Computed values

## Ba-Sr-Mg compound Ba₂SrMg in P4/mmm
DFT (PBEsol) results
lowest zone-centre optic mode frequency (negative when imaginary): 57.06 cm^-1

## Sc-Au-Cu-Ga compound Sc₄Au₂CuGa in R-3m
DFT (PBEsol) results
lowest zone-centre optic mode frequency (negative when imaginary): 50.88 cm^-1

## Pd-Ag-Ga compound Pd₈AgGa₂ in C2/m
DFT (PBEsol) results
lowest zone-centre optic mode frequency (negative when imaginary): 80.89 cm^-1

## magnesium cadmium zinc telluride MgCdZn₂Te₄ in R3m
DFT (PBEsol) results
lowest zone-centre optic mode frequency (negative when imaginary): 26.38 cm^-1

## Bi5Sb7 in Cm
MACE-MPA-0 (machine-learned potential) results
lowest zone-centre optic mode frequency (negative when imaginary): 43.30 cm^-1

## Co-Pd-Ni compound CoPdNi₅ in R3m
DFT (PBEsol) results
lowest zone-centre optic mode frequency (negative when imaginary): 60.46 cm^-1

## Ba-Ir-Pd-Ga compound BaIr₂PdGa₄ in R-3m
DFT (PBEsol) results
lowest zone-centre optic mode frequency (negative when imaginary): 69.86 cm^-1

## Zr5RuFe4 in P4/mmm
MACE-MPA-0 (machine-learned potential) results
lowest zone-centre optic mode frequency (negative when imaginary): 41.80 cm^-1